First-principles data

crystal & space group & case & functional & remark & result \\
\hline
monoclinic SnTeS$_4$ & No. 10 & +1.5% shear deformation between [100] and [010] & r2SCAN+D3(BJ) & doubtful & hole conductivity effective mass (directional harmonic mean) 0.580 m_0 \\
rhombohedral MnInAsSe & No. 160 & - & TASK & not the ground state & hole conductivity effective mass (directional harmonic mean) 0.183 m_0; largest on-site spin moment 4.548 μ_B \\